{"formula": "Al₆AsP₅", "sg": "Cm", "xc": "r2SCAN+rVV10", "cell volume per atom [Å^3/atom]": 21}